Within DFT (PBEsol), CrMg2ThC2N2 in P6_3/mmc, hexagonal is found to have a shear modulus of 66 GPa and an elastic modulus (E) of 169 GPa.
CrCaSb in P4/nmm, tetragonal was studied in r2SCAN+rVV10, where its shear modulus equals 34 GPa and its elastic modulus (E) equals 84 GPa.
Within r2SCAN+U+rVV10, PbAlO4B in Pnma, orthorhombic is found to have a shear modulus of 55.8 GPa and an elastic modulus (E) of 140 GPa.
Within r2SCAN meta-GGA, MnMgB4 in Pbam, orthorhombic is found to have a shear modulus of 169 GPa and an elastic modulus (E) of 392 GPa.
Within r2SCAN meta-GGA, rhombohedral V2O3 is found to have a shear modulus of 91 GPa and an elastic modulus (E) of 237 GPa. As measured, it has a shear modulus of 81.2 GPa (α-Al2O3 type (trigonal), single crystal, 298 K, Hill average, ultrasonic pulse).
Within r2SCAN meta-GGA, Sc2Mn2CoGa in C2/m is found to have a shear modulus of 64 GPa and an elastic modulus (E) of 156 GPa.
Within r2SCAN+rVV10, Au2CuY in Pmmn, orthorhombic is found to have a shear modulus of 20 GPa and an elastic modulus (E) of 56 GPa.
Within r2SCAN+rVV10, MnS2 in R-3m, rhombohedral is found to have a shear modulus of 23 GPa and an elastic modulus (E) of 57 GPa.
Within r2SCAN meta-GGA, AlMn6Nb2Ti3 in P-3m1, trigonal is found to have a shear modulus of 89 GPa and an elastic modulus (E) of 206 GPa.
Within r2SCAN+rVV10, BiFeO3 in P63cm is found to have a shear modulus of 53 GPa and an elastic modulus (E) of 143 GPa.
NbRh3 in Pm-3m was studied in r2SCAN meta-GGA, where its shear modulus equals 159 GPa and its elastic modulus (E) equals 400 GPa.
Within r2SCAN+U, Fe3Si4O12 in P-1, triclinic is found to have a shear modulus of 31 GPa and an elastic modulus (E) of 81 GPa.